Simulation summary

PET-OMat-S (machine-learned potential) run on CGe2Si11 in Imm2, orthorhombic finished: formation energy = 0.13 eV per atom
r2SCAN meta-GGA run on AsGaPt5 in P4/mmm, tetragonal finished: lattice constant a = 3.954 Å, lattice constant c = 7.061 Å, density = 16.84 g/cm³, mean distance to the nearest neighbour = 2.603 Å